First-principles data

According to the study of a defect in DD-RSH-CAM (with r2SCAN+rVV10's lattice and size correction), interstitial Cu in zinc-blende MgTe has a DD-RSH-CAM donor ionization energy of 0.61 eV, an EA − E_VBM of the defect (DD-RSH-CAM) of 3.43 eV and a deepest defect level from the nearest band edge (DD-RSH-CAM) of 0.61 eV. According to the study of a defect in DD-RSH-CAM (with r2SCAN's lattice and size correction), an Y-on-Zr substitution in HfZrO4 [P-4m2] has a DD-RSH-CAM donor ionization energy of 5.05 eV, an EA − E_VBM of the defect (DD-RSH-CAM) of 1.93 eV and a deepest defect level from the nearest band edge (DD-RSH-CAM) of 1.93 eV. According to the study of a defect in DD-RSH-CAM (with r2SCAN's lattice and size correction), interstitial H in LaBiO3 [R3c] has a DD-RSH-CAM donor ionization energy of 1.60 eV, an EA − E_VBM of the defect (DD-RSH-CAM) of 3.71 eV, a deepest defect level from the nearest band edge (DD-RSH-CAM) of 1.60 eV and a DD-RSH-CAM defect formation energy of the +1 hydrogen interstitial at the valence band edge (relative to gaseous H2) of -2.21 eV. At the the study of a defect in DD-RSH-CAM (with r2SCAN's lattice and size correction) level, a Co-on-Bi substitution in α-Bi2O3 [P2_1/c] shows a DD-RSH-CAM donor ionization energy of 3.17 eV, an EA − E_VBM of the defect (DD-RSH-CAM) of 1.33 eV and a deepest defect level from the nearest band edge (DD-RSH-CAM) of 1.33 eV. At the a hydrogen-like model (on r2SCAN+rVV10's band mass) level, interstitial Ca in Ba2CaBi2 [Cmc21] (remark: a hydrogen-like estimate) shows a DD-RSH-CAM donor ionization energy of 0.02 eV and a deepest defect level from the nearest band edge (DD-RSH-CAM) of 0.09 eV. At the the study of a defect in DD-RSH-CAM (with r2SCAN's lattice and size correction) level, a native O interstitial in SnGe2O6 [C2/c] shows a DD-RSH-CAM donor ionization energy of 3.34 eV, an EA − E_VBM of the defect (DD-RSH-CAM) of 4.79 eV and a deepest defect level from the nearest band edge (DD-RSH-CAM) of 3.32 eV. At the the study of a defect in DD-RSH-CAM (with r2SCAN+rVV10's lattice and size correction) level, interstitial H in LiCaAs [Pnma] shows a DD-RSH-CAM donor ionization energy of 1.30 eV, an EA − E_VBM of the defect (DD-RSH-CAM) of 0.67 eV, a deepest defect level from the nearest band edge (DD-RSH-CAM) of 0.67 eV and a DD-RSH-CAM defect formation energy of the +1 hydrogen interstitial at the valence band edge (relative to gaseous H2) of 0.97 eV. According to the study of a defect in DD-RSH-CAM (with r2SCAN's lattice and size correction), a Zn-on-Ga substitution in GaAl7O12 [R-3] has a DD-RSH-CAM donor ionization energy of 7.47 eV, an EA − E_VBM of the defect (DD-RSH-CAM) of 2.36 eV and a deepest defect level from the nearest band edge (DD-RSH-CAM) of 2.36 eV. According to the study of a defect in DD-RSH-CAM (with r2SCAN+rVV10's lattice and size correction), a native Hg interstitial in HgTe [P3_221] has a DD-RSH-CAM donor ionization energy of 0.05 eV and a deepest defect level from the nearest band edge (DD-RSH-CAM) of 0.05 eV. According to the study of a defect in DD-RSH-CAM (with r2SCAN+rVV10's lattice and size correction), interstitial Li in InSeS [P2_1/c] has a DD-RSH-CAM donor ionization energy of 1.12 eV, an EA − E_VBM of the defect (DD-RSH-CAM) of 1.36 eV and a deepest defect level from the nearest band edge (DD-RSH-CAM) of 1.12 eV. At the the study of a defect in DD-RSH-CAM (with r2SCAN+rVV10's lattice and size correction) level, interstitial Cl in Cd3BeTe4 [P-43m] shows a DD-RSH-CAM donor ionization energy of 1.80 eV, an EA − E_VBM of the defect (DD-RSH-CAM) of 0.63 eV and a deepest defect level from the nearest band edge (DD-RSH-CAM) of 0.63 eV. At the a hydrogen-like model (on r2SCAN's band mass) level, interstitial Ag in GaN (remark: a hydrogen-like estimate) shows a DD-RSH-CAM donor ionization energy of 0.03 eV. According to the study of a defect in DD-RSH-CAM (with r2SCAN's lattice and size correction), an Al-on-Ti substitution in BaTi5O11 [P2_1/c] has a DD-RSH-CAM donor ionization energy of 3.55 eV, an EA − E_VBM of the defect (DD-RSH-CAM) of 1.98 eV and a deepest defect level from the nearest band edge (DD-RSH-CAM) of 1.98 eV. At the the study of a defect in DD-RSH-CAM (with r2SCAN+rVV10's lattice and size correction) level, interstitial Se in Sn3F8 [P2_1/c] shows a DD-RSH-CAM donor ionization energy of 4.09 eV, an EA − E_VBM of the defect (DD-RSH-CAM) of 3.25 eV and a deepest defect level from the nearest band edge (DD-RSH-CAM) of 3.18 eV. According to the study of a defect in DD-RSH-CAM (with r2SCAN+rVV10's lattice and size correction), a Ge-on-P substitution in PNF2 [Cmc2_1] has a DD-RSH-CAM donor ionization energy of 9.43 eV, an EA − E_VBM of the defect (DD-RSH-CAM) of 3.54 eV and a deepest defect level from the nearest band edge (DD-RSH-CAM) of 3.54 eV. According to the study of a defect in DD-RSH-CAM (with r2SCAN+rVV10's lattice and size correction), interstitial H in spinel MgSc2Te4 has a DD-RSH-CAM donor ionization energy of 0.40 eV, an EA − E_VBM of the defect (DD-RSH-CAM) of 0.96 eV, a deepest defect level from the nearest band edge (DD-RSH-CAM) of 0.40 eV and a DD-RSH-CAM defect formation energy of the +1 hydrogen interstitial at the valence band edge (relative to gaseous H2) of 1.08 eV.